Within DFT (PBEsol), Pb2MnReO6 (Fm-3m) (remark: doubtful) is found to have a density of states within about 0.2 eV of the Fermi level of 0.396 states/eV per atom, a spin polarisation near the Fermi level of -16.76 % and a largest spin moment on one atom of 3.256 μB.

Within rev-vdW-DF2, TiPtO<sub>4</sub> (P2/m) is found to have a density of states within about 0.2 eV of the Fermi level of 0.095 states/eV per atom and an energy relative to the Imm2 structure of -8.75 meV/atom.